Computed values

K2TaNbO6 (space group P4/mmm, tetragonal) | GGA-PBEsol | lowest zone-center optical phonon frequency (negative if imaginary) -168.9 cm⁻¹ | mean high-frequency relative permittivity 5.994 | mean long-wavelength refractive index 2.448; vs experimental value: KTa0.5Nb0.5O3 (alloy): refractive index = 2.275 (film, at 488 nm)
Ir4GeSi3 (space group Pm, monoclinic) | PET-OMat-S (machine-learned potential) | lowest zone-center optical phonon frequency (negative if imaginary) 83.41 cm⁻¹
TaZrTi2Si4 (space group Pmmm, orthorhombic) | PET-MAD-S 1.6 (machine-learned potential) | lowest zone-center optical phonon frequency (negative if imaginary) -112.1 cm⁻¹
KNaMgF4 (space group I4mm) | SevenNet-l3i5 (machine-learned potential) | lowest zone-center optical phonon frequency (negative if imaginary) -65.67 cm⁻¹
Ta2MoHg (space group Fm-3m), at 4 GPa | GGA-PBEsol | lowest zone-center optical phonon frequency (negative if imaginary) 121.8 cm⁻¹
NbWO5 (space group I4mm, tetragonal) | CHGNet 0.3.0 (machine-learned potential) | lowest zone-center optical phonon frequency (negative if imaginary) -176.9 cm⁻¹
Ga2TeSe (space group R3m, rhombohedral) | DFT-LDA | lowest zone-center optical phonon frequency (negative if imaginary) 51.72 cm⁻¹
K2CdSiSe4 (space group I-4, tetragonal), +1.5% uniaxial strain along [110], other dimensions held | PET-OMAD-S (machine-learned potential) | lowest zone-center optical phonon frequency (negative if imaginary) 31.78 cm⁻¹
RbLuAsI (space group R3m, rhombohedral), at 4 GPa | GGA-PBEsol | lowest zone-center optical phonon frequency (negative if imaginary) 75.02 cm⁻¹ | mean high-frequency relative permittivity 6.947 | mean long-wavelength refractive index 2.636
CsBa2AsCl2 (space group P-6m2), +1.5% uniaxial strain along [11-20] | MACE-MPA-0 (machine-learned potential) | lowest zone-center optical phonon frequency (negative if imaginary) 29.96 cm⁻¹
RhCuAl2 (space group P4/mmm, tetragonal), -1% biaxial strain in the (001) plane | GGA-PBEsol | lowest zone-center optical phonon frequency (negative if imaginary) 132.6 cm⁻¹
tungsten diselenide (WSe2), two-dimensional structure, +0.5% biaxial strain in its plane | SevenNet-l3i5 (machine-learned potential) | lowest zone-center optical phonon frequency (negative if imaginary) 127.8 cm⁻¹
zirconium diselenide (ZrSe2) (space group P2_1/c, monoclinic) | PET-OMat-S (machine-learned potential) | lowest zone-center optical phonon frequency (negative if imaginary) 37.60 cm⁻¹
V5SnN6 (space group C2/m) | PET-OMat-S (machine-learned potential) | lowest zone-center optical phonon frequency (negative if imaginary) -190.3 cm⁻¹
B2NP (space group P3m1, trigonal) | r²SCAN | lowest zone-center optical phonon frequency (negative if imaginary) 286.3 cm⁻¹
MnP-type nickel monosilicide (space group Pnma, orthorhombic), +3% biaxial strain in the (001) plane | PET-OMat-S (machine-learned potential) | lowest zone-center optical phonon frequency (negative if imaginary) 144.8 cm⁻¹
rutile TiO2 (space group P42/mnm), +2.25% biaxial strain in the (001) plane | MACE-MPA-0 (machine-learned potential) | lowest zone-center optical phonon frequency (negative if imaginary) -131.0 cm⁻¹
CaCd2P2 (space group P-3m1), -1.6% uniaxial strain along [11-20] | GGA-PBEsol | lowest zone-center optical phonon frequency (negative if imaginary) 77.99 cm⁻¹
Ti2RuCu (space group P4mm) | PET-OMat-S (machine-learned potential) | lowest zone-center optical phonon frequency (negative if imaginary) 141.3 cm⁻¹
beta-lithium aluminide, +0.75% biaxial strain in the (001) plane | revPBE | lowest zone-center optical phonon frequency (negative if imaginary) 265.2 cm⁻¹
rutile germania, -1% uniaxial strain along [001] | GGA-PBEsol | lowest zone-center optical phonon frequency (negative if imaginary) 144.5 cm⁻¹
K2CdHgCl6 (space group P4/mmm) | GGA-PBE | lowest zone-center optical phonon frequency (negative if imaginary) -38.65 cm⁻¹
Ga2AlNP2 (space group Imm2, orthorhombic), at 20 GPa | PBE+D3(BJ) | lowest zone-center optical phonon frequency (negative if imaginary) 51.22 cm⁻¹
Pb2HfRuO6 (space group I4mm, tetragonal) | MACE-MPA-0 (machine-learned potential) | lowest zone-center optical phonon frequency (negative if imaginary) -106.8 cm⁻¹
NbMo (space group Cmmm, orthorhombic) | DFT-LDA | lowest zone-center optical phonon frequency (negative if imaginary) 197.1 cm⁻¹
Hf2Ti2CN3 (space group R-3m, rhombohedral) | SevenNet-l3i5 (machine-learned potential) | lowest zone-center optical phonon frequency (negative if imaginary) 98.10 cm⁻¹
mercuric sulfide (HgS) (space group P6_3mc, hexagonal) | DFT-LDA | lowest zone-center optical phonon frequency (negative if imaginary) 22.69 cm⁻¹
gallium(III) nitride (GaN), +1.5% biaxial strain in the (11-20) plane | GGA-PBE | lowest zone-center optical phonon frequency (negative if imaginary) 135.2 cm⁻¹
Zn2C (space group Fm-3m) | AM05 | lowest zone-center optical phonon frequency (negative if imaginary) 207.6 cm⁻¹
Cs2AgScCl6 (space group Fm-3m, cubic) | GGA-PBE | lowest zone-center optical phonon frequency (negative if imaginary) 36.79 cm⁻¹ | mean high-frequency relative permittivity 3.356 | mean long-wavelength refractive index 1.832 | birefringence Δn (n_e − n_o) 0.000
Lu3InS4 (space group Pm-3m) | SevenNet-0 (machine-learned potential) | lowest zone-center optical phonon frequency (negative if imaginary) -41.60 cm⁻¹
Be2HgZn3S6 (space group P3m1, trigonal) | MACE-MPA-0+D3(BJ) (machine-learned potential) | lowest zone-center optical phonon frequency (negative if imaginary) 20.48 cm⁻¹